Simulation summary

N₃Tb₄Y [P6₃/mmc, hexagonal] by r2SCAN -> E_f -1.44 eV atom⁻¹